Computed values

Within r2SCAN+D3(BJ), C<sub>16</sub>H<sub>6</sub>F<sub>4</sub>N<sub>2</sub>O<sub>2</sub> (P2<sub>1</sub>/c) (at 4 gigapascals) is found to have a wavenumber of the lowest-lying optical phonon at the Brillouin zone centre (negative if imaginary) of 58.18 cm-1. Within r2SCAN, Al<sub>6</sub>Co<sub>3</sub>PtRu<sub>2</sub> (P4/mmm) is found to have a lattice parameter along the a axis of 2.948 angstrom, a c lattice constant of 17.32 angstrom, a density of 8.118 g/cm³ and a mean distance to the closest neighbouring atom of 2.508 angstrom.